DFT results

r²SCAN molecular dynamics predicts that one impact of a neutral 25 eV Xe atom on fluorinated monoclinic HfO2(-111) with 18.3 × 10¹⁴ F atoms/cm² (projectile launched perpendicular to the surface, aimed to miss fluorine at height 1.0 Å by 1.14 Å and hafnium at depth 0.5 Å by 1.30 Å, 0 K substrate, negative depths lie above the highest host atom) (remark: the total energy wasn't well conserved; one trajectory, not a mean) has a ΔPE at 66.1 fs of 11.93 eV, a ΔPE at 90.1 fs of 13.80 eV, a ΔPE at 165.1 fs of 14.35 eV, a ΔPE at 222.1 fs of 10.58 eV, a ΔPE at 249.1 fs of 9.36 eV and a ΔPE at 303.1 fs of 8.28 eV.
r²SCAN molecular dynamics predicts that one impact of a neutral 35 eV Ar atom on bare amorphous Al2O3 (incident along the normal, aimed at a point 0.1 Å from the highest atom, which is O, on a line that passes 0.10 Å from O at the top and 1.49 Å from Al 0.5 Å below the top, slab at 0 K, depths below the host's highest atom, negative above it) (remark: the total energy wasn't well conserved; one trajectory, not a mean; a learned potential made the glass) has a ΔPE at 1 fs of -0.01 eV, a ΔPE at 6 fs of 0.18 eV, a ΔPE at 11 fs of 2.02 eV, a ΔPE at 17.2 fs of 10.94 eV, a ΔPE at 19.5 fs of 12.53 eV and a ΔPE at 25.8 fs of 10.25 eV.
r²SCAN molecular dynamics predicts that one impact of a neutral 25 eV Cl atom on clean Si(100) surface with the p(2×2) buckled-dimer reconstruction (projectile launched perpendicular to the surface, aimed to miss top-layer silicon by 1.79 Å and silicon 1.4 Å deep by 0.84 Å, 0 K substrate, depths taken from the highest host atom, negative above it) (remark: one trajectory, not a mean) has a ΔPE at 32.5 fs of 5.35 eV, a ΔPE at 33.5 fs of 5.28 eV, a ΔPE at 62.6 fs of 7.45 eV, a ΔPE at 143.9 fs of 19.15 eV, a ΔPE at 282.7 fs of 12.56 eV and a ΔPE at 378.7 fs of 11.09 eV.
r²SCAN molecular dynamics predicts that the recoil ejection of F from the surface of (110) surface of aluminum, initially bare, with 13.3 fluorine atoms added per square nanometer (T = 0 K, cell area A = 0.90 nm², E_recoil = 9.392 eV, outward and ⊥ surface, outermost F bound to 1 surface Al, single trajectory) has a ΔPE at 5.65 fs of 1.30 eV, a ΔPE at 11.98 fs of 3.10 eV, a ΔPE at 18.04 fs of 4.36 eV, a ΔPE at 26.5 fs of 5.48 eV, a ΔPE at 36.17 fs of 6.15 eV and a ΔPE at 48.54 fs of 6.45 eV.
r²SCAN molecular dynamics predicts that the recoil ejection of Mo from the surface of clean Mo(100) surface (8.699 eV recoil of the topmost Mo atom (9 Mo-Mo bonds to the surface) at 25° to the outward normal, random open azimuth, 0.79 nm² supercell, 0 K, one trajectory) has a ΔPE at 148.22 fs of 5.62 eV, a ΔPE at 186.66 fs of 5.91 eV and a ΔPE at 235.38 fs of 6.04 eV.
r²SCAN molecular dynamics gives one impact of a neutral 25 eV H atom on reconstructed bare β-Si3N4(0001) (incident at 90° to the surface plane, undeflected path 1.78 Å from N and 0.46 Å from Si, respectively 0.8 and 1.9 Å beneath the highest host atom, depth positive below that atom, target temperature 0 K) (remark: one trajectory, not a mean) a ΔPE at 5.2 fs of 8.22 eV, a ΔPE at 6.2 fs of 2.60 eV, a ΔPE at 10.2 fs of 2.76 eV, a ΔPE at 15.2 fs of 2.02 eV, a ΔPE at 20 fs of 1.19 eV and a ΔPE at 23.8 fs of 1.16 eV.
r²SCAN molecular dynamics predicts that the recoil ejection of Si(OH) from the surface of α-quartz SiO2(10-10) with 7.6 vicinal silanols per nm² (Si(OH) with 3 Si-O bonds to the surface given 26.13 eV of translational energy straight out along the normal, its Si starting 1.35 Å under the highest atom, single run in a 1.31 nm² cell at 0 K) has a ΔPE at 5.13 fs of 2.80 eV, a ΔPE at 10.42 fs of 7.11 eV, a ΔPE at 17.06 fs of 10.99 eV, a ΔPE at 23.34 fs of 13.10 eV, a ΔPE at 32.02 fs of 15.22 eV and a ΔPE at 42.38 fs of 16.82 eV.
r²SCAN molecular dynamics predicts that the recoil ejection of WF2 from the surface of (110) surface of tungsten, initially bare, with 7.1 fluorine atoms added per square nanometer (outward-normal kick to the whole WF2 group incl. shared ligands, 10 W-W and 3 F-W bonds to the surface, W 1.55 Å below the highest atom, 0.85 nm² cell, 0 K, single trajectory at 12.25 eV recoil) has a ΔPE at 184.49 fs of 9.44 eV, a ΔPE at 236.79 fs of 9.83 eV and a ΔPE at 302.17 fs of 9.74 eV.